{"compound": "CH2C(CH)O(ads) on Ru(10-15)", "method": "rev-vdW-DF2", "d_min(C–Ru), adsorbate C to surface Ru [Å]": 2.10, "d_min(H–Ru), adsorbate H to surface Ru [Å]": 1.80, "d_min(O–Ru), adsorbate O to surface Ru [Å]": 1.99, "length of the longest C-H bond within the adsorbed species [Å]": 1.23, "r_max(C–C), adsorbate-internal bonds [Å]": 1.50, "length of the C–O bond in the adsorbed state [Å]": 1.34}